Computed values

NbAlRu in Pmma
functional: PET-OMAD-S (machine-learned potential)
bulk modulus: 176 GPa